Calculated properties

Calculations on HfCl4 adsorbed on a full inhibitor layer of ethanol (bound by EtOH → C2H5O* + ½ H2; 6.7 per nm²), less one molecule per cell, on clean TiN (100) facet (1.78 nm² supercell) with r2SCAN+rVV10 (remark: it binds more strongly between the inhibitors) yield a shortest distance from the molecule's Cl to an inhibitor's H of 2.79 Å, a Δz of the precursor's Hf from the undisturbed layer's top heavy atom, positive above it of 1.9 Å and a net Bader charge on the adsorbed molecule of 0.01 e. With r2SCAN+rVV10, we obtain for MoOCl4 adsorbed on a full inhibitor layer of trimethoxy(propyl)silane (bound by Si(nPr)(OMe)3 + H* → SiC5H13O2* + CH4O; 2.8 per nm²) on amorphous SiO2 with 4.1 OH/nm² (1.45 nm² supercell) (remark: one patch of a glass that a learned potential made; the slab has a lower form) a shortest distance from the molecule's Cl to an inhibitor's H of 2.87 Å, a Δz of the precursor's Mo from the undisturbed layer's top heavy atom, positive above it of 1.2 Å and a net Bader charge on the adsorbed molecule of -0.02 e. Calculations on MoCl5 adsorbed on a full inhibitor layer of butylphosphonic acid (bound by BuPO3H2 + OH* → PC4H10O3* + H2O; 5.6 per nm²), less one molecule per cell, on Cu2O(100) surface bearing 5.6 bridging OH groups per nm², representing the native oxide of copper (1.43 nm² supercell) with r2SCAN+rVV10 (remark: its electronic state is in doubt; the adsorbed precursor is ionized, so this holds only at about one per cell; the reference layer relaxed to a lower form) yield a shortest distance from the molecule's Cl to an inhibitor's H of 2.66 Å, a Δz of the precursor's Mo from the undisturbed layer's top heavy atom, positive above it of 0.4 Å and a net Bader charge on the adsorbed molecule of -0.59 e. Calculations on Si2Cl6 adsorbed on a full inhibitor layer of (dimethylamino)trimethylsilane (bound by SiMe3(NMe2) → SiC5H14N* + ½ H2; 2.0 per nm²) on bare W(110) (1.48 nm² cell) with r2SCAN+rVV10 (remark: it binds more strongly between the inhibitors) yield a shortest distance from the molecule's Cl to an inhibitor's H of 2.86 Å, a Δz of the precursor's Si from the undisturbed layer's top heavy atom, positive above it of 2.2 Å and a net Bader charge on the adsorbed molecule of -0.01 e. With r2SCAN+rVV10, we obtain for MoCl5 adsorbed on a full inhibitor layer of hexanethiol (bound by HexSH + OH* → C6H13S* + H2O; 4.5 per nm²) on amorphous Al2O3 with 7.2 OH/nm² (1.11 nm² supercell) (remark: one patch of a glass that a learned potential made; the adsorbed precursor has a lower state, perhaps behind a barrier; the slab has a lower form) a shortest distance from the molecule's Cl to an inhibitor's H of 2.80 Å, a Δz of the precursor's Mo from the undisturbed layer's top heavy atom, positive above it of 0.9 Å and a net Bader charge on the adsorbed molecule of -0.12 e. With r2SCAN+rVV10, we obtain for MoCl5 adsorbed on a full inhibitor layer of 3-hexyne (bound by hexyne → C6H9* + ½ H2; 3.3 per nm²) on pristine Mo(110) (1.54 nm² supercell) (remark: the adsorbed precursor is ionized, so this holds only at about one per cell) a shortest distance from the molecule's Cl to an inhibitor's H of 2.65 Å, a Δz of the precursor's Mo from the undisturbed layer's top heavy atom, positive above it of 2.5 Å and a net Bader charge on the adsorbed molecule of -0.77 e.